DFT results

## gallium-doped zinc blende AlN, 83.3 at.% on the cation sublattice, stress-free, Ga40Al8N48 SQS supercell, one configuration
r2SCAN+rVV10 results
effective coordination number around Ga: 4.0
mean bond distance of Ga to its bonded neighbours: 1.944 Å
effective coordination number around Al: 4.0
mean bond distance of Al to its bonded neighbours: 1.891 Å
effective coordination number around N: 4.0
mean bond distance of N to its bonded neighbours: 1.934 Å

## zinc blende GaN with Be on 6.25% of the cation sites and compensating vacancies on 2.08% of the N sites, stress-free, one quasi-random Ga45Be3N47 cell
r2SCAN+rVV10 results
effective coordination number around Ga: 3.9
mean bond distance of Ga to its bonded neighbours: 1.940 Å
effective coordination number around Be: 3.3
mean bond distance of Be to its bonded neighbours: 1.730 Å
effective coordination number around N: 3.9
mean bond distance of N to its bonded neighbours: 1.923 Å

## Ga-doped m-Hf0.5Zr0.5O2 (P21/c), 12.5 cat% Ga, with 3.12% compensating O vacancies, in-plane lattice fixed to the polar phase's (111) plane at -2% biaxial strain, most stable orientation of this phase, one Hf14Zr14Ga4O62 special quasirandom structure
r2SCAN+rVV10 results
remark: the monoclinic phase is strongly distorted
effective coordination number around Ga: 5.0
mean bond distance of Ga to its bonded neighbours: 1.945 Å
effective coordination number around Hf: 6.4
mean bond distance of Hf to its bonded neighbours: 2.109 Å
effective coordination number around Zr: 6.2
mean bond distance of Zr to its bonded neighbours: 2.114 Å

## wurtzite GaN with B on 8.33% of the cation sites, (0001) film at 0% biaxial strain, one quasi-random Ga44B4N48 cell
r2SCAN+rVV10 results
effective coordination number around Ga: 4.0
mean bond distance of Ga to its bonded neighbours: 1.938 Å
effective coordination number around B: 3.9
mean bond distance of B to its bonded neighbours: 1.650 Å
effective coordination number around N: 3.7
mean bond distance of N to its bonded neighbours: 1.889 Å

## wurtzite GaN alloyed with Li and Si at 12.5% and 25% of the cation sites, respectively, stress-free, Ga30Si12Li6N48 SQS supercell, one configuration
r2SCAN+rVV10 results
effective coordination number around Ga: 3.8
mean bond distance of Ga to its bonded neighbours: 1.927 Å
effective coordination number around Li: 3.9
mean bond distance of Li to its bonded neighbours: 1.981 Å
effective coordination number around Si: 3.8
mean bond distance of Si to its bonded neighbours: 1.769 Å

## layered hexagonal (held flat) GaN with Sc on 29.2% of the cation sites, stress-free, one quasi-random Ga34Sc14N48 cell
r2SCAN+rVV10 results
effective coordination number around Ga: 4.0
mean bond distance of Ga to its bonded neighbours: 1.993 Å
effective coordination number around Sc: 4.7
mean bond distance of Sc to its bonded neighbours: 2.122 Å
effective coordination number around N: 4.1
mean bond distance of N to its bonded neighbours: 2.027 Å

## zinc blende GaN with Lu on 25% of the cation sites, stress-free, one quasi-random Ga36Lu12N48 cell
r2SCAN+rVV10 results
effective coordination number around Ga: 4.0
mean bond distance of Ga to its bonded neighbours: 1.965 Å
effective coordination number around Lu: 4.0
mean bond distance of Lu to its bonded neighbours: 2.154 Å
effective coordination number around N: 3.8
mean bond distance of N to its bonded neighbours: 1.995 Å

## GaN with 16.7% cation-site B doping in the layered-hexagonal (h-BN-type) phase, layers held planar, in-plane lattice fixed to that of wurtzite (0001) at +2% biaxial strain, one Ga40B8N48 special quasirandom structure
r2SCAN+rVV10 results
effective coordination number around Ga: 3.4
mean bond distance of Ga to its bonded neighbours: 1.901 Å
effective coordination number around B: 2.8
mean bond distance of B to its bonded neighbours: 1.479 Å
effective coordination number around N: 2.5
mean bond distance of N to its bonded neighbours: 1.731 Å

## GaN with 33.3% cation-site Y doping in the layered-hexagonal (h-BN-type) phase, layers held planar, in-plane lattice fixed to that of wurtzite (0001) at +3% biaxial strain, one Ga32Y16N48 special quasirandom structure
r2SCAN+rVV10 results
effective coordination number around Ga: 3.5
mean bond distance of Ga to its bonded neighbours: 1.960 Å
effective coordination number around Y: 4.5
mean bond distance of Y to its bonded neighbours: 2.247 Å
effective coordination number around N: 3.3
mean bond distance of N to its bonded neighbours: 2.018 Å

## wurtzite GaN with Y on 16.7% of the cation sites, (0001) film at +3% biaxial strain, one quasi-random Ga40Y8N48 cell
r2SCAN+rVV10 results
effective coordination number around Ga: 4.0
mean bond distance of Ga to its bonded neighbours: 1.984 Å
effective coordination number around Y: 4.1
mean bond distance of Y to its bonded neighbours: 2.250 Å
effective coordination number around N: 3.7
mean bond distance of N to its bonded neighbours: 2.005 Å

## wurtzite GaN alloyed with Zn and Ti at 25% and 25% of the cation sites, respectively, stress-free, Ga24Zn12Ti12N48 SQS supercell, one configuration
r2SCAN+rVV10 results
effective coordination number around Ga: 3.9
mean bond distance of Ga to its bonded neighbours: 1.945 Å
effective coordination number around Zn: 3.9
mean bond distance of Zn to its bonded neighbours: 2.025 Å
effective coordination number around Ti: 3.9
mean bond distance of Ti to its bonded neighbours: 1.920 Å

## B1-phase Ga0.75Sc0.25N with Al occupying 16.7% of cation sites, stress-free, Ga28Sc12Al8N48 SQS supercell, one configuration
r2SCAN+rVV10 results
effective coordination number around Ga: 5.9
mean bond distance of Ga to its bonded neighbours: 2.118 Å
effective coordination number around Sc: 6.0
mean bond distance of Sc to its bonded neighbours: 2.183 Å
effective coordination number around Al: 5.9
mean bond distance of Al to its bonded neighbours: 2.076 Å

## rock salt GaN with Ca on 8.33% of the cation sites and Si on 8.33% of the cation sites, stress-free, one quasi-random Ga40Ca4Si4N48 cell
r2SCAN+rVV10 results
effective coordination number around Ga: 5.5
mean bond distance of Ga to its bonded neighbours: 2.096 Å
effective coordination number around Si: 5.4
mean bond distance of Si to its bonded neighbours: 1.919 Å
effective coordination number around Ca: 6.0
mean bond distance of Ca to its bonded neighbours: 2.316 Å

## polar orthorhombic (Pca21) Hf0.5Zr0.5O2 with Ga on 6.25% of the cation sites and compensating vacancies on 1.56% of the O sites, clamped to the polar phase's (001) plane at +1% biaxial strain, in its own lowest orientation, one quasi-random Hf15Zr15Ga2O63 cell
r2SCAN+rVV10 results
effective coordination number around Ga: 4.9
mean bond distance of Ga to its bonded neighbours: 1.963 Å
effective coordination number around Hf: 6.6
mean bond distance of Hf to its bonded neighbours: 2.130 Å
effective coordination number around Zr: 6.5
mean bond distance of Zr to its bonded neighbours: 2.138 Å

## wurtzite GaN with Mg on 16.7% of the cation sites and Zr on 16.7% of the cation sites, (0001) film at -2% biaxial strain, one quasi-random Ga32Mg8Zr8N48 cell
r2SCAN+rVV10 results
effective coordination number around Ga: 3.9
mean bond distance of Ga to its bonded neighbours: 1.941 Å
effective coordination number around Mg: 4.0
mean bond distance of Mg to its bonded neighbours: 2.043 Å
effective coordination number around Zr: 3.9
mean bond distance of Zr to its bonded neighbours: 2.050 Å

## wurtzite GaN doped with 41.7% Sc on the cation sites, stress-free, Ga28Sc20N48 SQS supercell, one configuration
r2SCAN+rVV10 results
effective coordination number around Ga: 4.0
mean bond distance of Ga to its bonded neighbours: 1.965 Å
effective coordination number around Sc: 4.0
mean bond distance of Sc to its bonded neighbours: 2.078 Å
effective coordination number around N: 3.9
mean bond distance of N to its bonded neighbours: 2.004 Å

## wurtzite GaN alloyed with Mg and Mo at 12.5% and 4.17% of the cation sites, respectively, stress-free, Ga40Mg6Mo2N48 SQS supercell, one configuration
r2SCAN+rVV10 results
effective coordination number around Ga: 3.9
mean bond distance of Ga to its bonded neighbours: 1.943 Å
effective coordination number around Mg: 3.9
mean bond distance of Mg to its bonded neighbours: 2.047 Å
effective coordination number around Mo: 3.9
mean bond distance of Mo to its bonded neighbours: 1.870 Å

## zinc blende GaN with La on 4.17% of the cation sites, stress-free, one quasi-random Ga46La2N48 cell
r2SCAN+rVV10 results
effective coordination number around Ga: 4.0
mean bond distance of Ga to its bonded neighbours: 1.951 Å
effective coordination number around La: 4.0
mean bond distance of La to its bonded neighbours: 2.305 Å
effective coordination number around N: 3.9
mean bond distance of N to its bonded neighbours: 1.953 Å

## ZrO2 in the tetragonal P42/nmc phase with 12.5% gallium and 12.5% niobium substitution on the cation sublattice, stress-free, Zr24Ga4Nb4O64 SQS supercell, one configuration
r2SCAN+rVV10 results
remark: the tetragonal cell is distorted, and is tetragonal only on average
effective coordination number around Ga: 4.5
mean bond distance of Ga to its bonded neighbours: 1.919 Å
effective coordination number around Zr: 6.3
mean bond distance of Zr to its bonded neighbours: 2.129 Å
effective coordination number around Nb: 5.4
mean bond distance of Nb to its bonded neighbours: 1.982 Å

## zinc blende GaN with Zn on 8.33% of the cation sites and Si on 8.33% of the cation sites, stress-free, one quasi-random Ga40Zn4Si4N48 cell
r2SCAN+rVV10 results
effective coordination number around Ga: 4.0
mean bond distance of Ga to its bonded neighbours: 1.940 Å
effective coordination number around Si: 3.9
mean bond distance of Si to its bonded neighbours: 1.773 Å
effective coordination number around Zn: 4.0
mean bond distance of Zn to its bonded neighbours: 2.009 Å

## t-phase (P42/nmc) Hf0.5Zr0.5O2 with Al and Ga dopants on 6.25% and 6.25% of the cation sites and compensating vacancies on 3.12% of the O sublattice, stress-free, Hf14Zr14Al2Ga2O62 SQS supercell, one configuration
r2SCAN+rVV10 results
remark: the tetragonal cell is distorted, and is tetragonal only on average
effective coordination number around Ga: 4.0
mean bond distance of Ga to its bonded neighbours: 1.851 Å
effective coordination number around O: 3.1
mean bond distance of O to its bonded neighbours: 2.089 Å

## layered hexagonal GaN with Hf donors on 6.25% of the cation sublattice and compensating metal-site vacancies on 2.08% of it, flat layers imposed, stress-free, Ga44Hf3N48 SQS supercell, one configuration
r2SCAN+rVV10 results
effective coordination number around Ga: 3.5
mean bond distance of Ga to its bonded neighbours: 1.937 Å
effective coordination number around Hf: 4.5
mean bond distance of Hf to its bonded neighbours: 2.073 Å
effective coordination number around N: 3.5
mean bond distance of N to its bonded neighbours: 1.945 Å

## monoclinic (P21/c) ZrO2 with Ga on 6.25% of the cation sites and V on 6.25% of the cation sites, stress-free, one quasi-random Zr28Ga2V2O64 cell
r2SCAN+rVV10 results
effective coordination number around Ga: 4.8
mean bond distance of Ga to its bonded neighbours: 1.944 Å
effective coordination number around Zr: 6.5
mean bond distance of Zr to its bonded neighbours: 2.129 Å
effective coordination number around V: 4.4
mean bond distance of V to its bonded neighbours: 1.812 Å

## anatase TiO2 with 2 Ga for Ti and 1 W for Ti in 16 formula units, lowest arrangement found, stress-free, space group P-4m2
r2SCAN+rVV10 results
remark: not checked against measurements
effective number of nearest neighbors around Ga: 6
max. Ga displacement from ideal site: 0.03 Å
average W–ligand bond length: 1.905 Å
minimum first-shell bond length R_min of W: 1.883 Å
effective number of nearest neighbors around W: 5.9
max. W displacement from ideal site: 0.00 Å

## layered hexagonal (held flat) GaN with Zn on 4.17% of the cation sites and Ti on 4.17% of the cation sites, stress-free, one quasi-random Ga44Zn2Ti2N48 cell
r2SCAN+rVV10 results
effective coordination number around Ga: 3.5
mean bond distance of Ga to its bonded neighbours: 1.939 Å
effective coordination number around Zn: 3.4
mean bond distance of Zn to its bonded neighbours: 1.990 Å
effective coordination number around Ti: 4.0
mean bond distance of Ti to its bonded neighbours: 1.957 Å

## Ga0.75Sc0.25N (wurtzite), O content 6.25% of anion sites, compensating cation vacancies 2.08% of cation sites, stress-free, Ga35Sc12N45O3 SQS supercell, one configuration
r2SCAN+rVV10 results
effective coordination number around Ga: 4.0
mean bond distance of Ga to its bonded neighbours: 1.951 Å
effective coordination number around Sc: 4.0
mean bond distance of Sc to its bonded neighbours: 2.066 Å
effective coordination number around N: 3.9
mean bond distance of N to its bonded neighbours: 1.976 Å

## zinc blende GaN with Zn on 8.33% of the cation sites and O on 8.33% of the anion sites, stress-free, one quasi-random Ga44Zn4N44O4 cell
r2SCAN+rVV10 results
effective coordination number around Ga: 4.0
mean bond distance of Ga to its bonded neighbours: 1.940 Å
effective coordination number around Zn: 3.9
mean bond distance of Zn to its bonded neighbours: 2.006 Å
effective coordination number around O: 3.8
mean bond distance of O to its bonded neighbours: 1.992 Å

## layered hexagonal GaN with Ge donors on 18.8% of the cation sublattice and compensating metal-site vacancies on 6.25% of it, flat layers imposed, stress-free, Ga36Ge9N48 SQS supercell, one configuration
r2SCAN+rVV10 results
effective coordination number around Ga: 3.6
mean bond distance of Ga to its bonded neighbours: 1.935 Å
effective coordination number around Ge: 3.8
mean bond distance of Ge to its bonded neighbours: 1.874 Å
effective coordination number around N: 3.5
mean bond distance of N to its bonded neighbours: 1.923 Å

## erbium-doped zinc blende GaN, 50 at.% on the cation sublattice, stress-free, Ga24Er24N48 SQS supercell, one configuration
r2SCAN+rVV10 results
effective coordination number around Ga: 4.0
mean bond distance of Ga to its bonded neighbours: 1.987 Å
effective coordination number around Er: 4.0
mean bond distance of Er to its bonded neighbours: 2.215 Å
effective coordination number around N: 3.6
mean bond distance of N to its bonded neighbours: 2.068 Å

## zinc blende Ga0.75Sc0.25N with In on 12.5% of the cation sites, stress-free, one quasi-random Ga30Sc12In6N48 cell
r2SCAN+rVV10 results
effective coordination number around Ga: 4.0
mean bond distance of Ga to its bonded neighbours: 1.964 Å
effective coordination number around Sc: 4.0
mean bond distance of Sc to its bonded neighbours: 2.074 Å
effective coordination number around In: 4.0
mean bond distance of In to its bonded neighbours: 2.134 Å

## wurtzite GaN doped with 25% Sc on the cation sites, (0001) layer biaxially strained by -1%, one Ga36Sc12N48 quasirandom cell, no configurational averaging
r2SCAN+rVV10 results
effective coordination number around Ga: 4.0
mean bond distance of Ga to its bonded neighbours: 1.947 Å
effective coordination number around Sc: 4.0
mean bond distance of Sc to its bonded neighbours: 2.066 Å
effective coordination number around N: 3.9
mean bond distance of N to its bonded neighbours: 1.970 Å

## wurtzite GaN doped with 8.33% Sc on the cation sites, (0001) layer biaxially strained by -1%, one Ga44Sc4N48 quasirandom cell, no configurational averaging
r2SCAN+rVV10 results
effective coordination number around Ga: 4.0
mean bond distance of Ga to its bonded neighbours: 1.939 Å
effective coordination number around Sc: 4.0
mean bond distance of Sc to its bonded neighbours: 2.053 Å
effective coordination number around N: 4.0
mean bond distance of N to its bonded neighbours: 1.946 Å